First-principles data

an uncharged 180° domain wall in an SnS-type monolayer of PbGeS2 (Ge and S above, Pb and S below), started between two rows, two walls per 6 cells | GGA-PBEsol (remark: not checked against measurements; the wall may be at a saddle, and functionals differ widely) | wall line energy γDW (negative values indicate a preference for stripes) 41.36 meV/Å | ratio of the peak polar displacement between domain walls to that of the monodomain layer 1.02